DFT results

Formula	System	Method	Remark	Quadrupole coupling eQVzz/h of ⁴⁷Ti [MHz]	Field-gradient asymmetry η
rutile (titanium dioxide)	W_Ti center, charge +1, spin 1/2, about D2h symmetry, nucleus: Ti with 6 O at 1.94 to 2.00 Å, 3.6 Å from the atom with the most spin, mean of 4 alike	HSE06	not checked against measurements	-17.6	0.21